Simulation summary

Compound, Symmetry, Theory, Remark, Bulk-to-shear modulus ratio, Speed of sound (longitudinal) [km/s], Shear-wave speed c_s [km/s], Average elastic wave velocity v_m [km/s], θ_Debye [K], "κ_L,min [W/(m K)]"
SrAg3Ti4O12, #204, r2SCAN meta-GGA, -, 1.89, 7.70, 4.28, 4.77, 638, 1.8
Bi3Te2Se2, C2/m, r2SCAN+rVV10, "metallic, and in good metals electrons carry most of the heat", 3.49, 2.49, 1.13, 1.28, 119, 0.26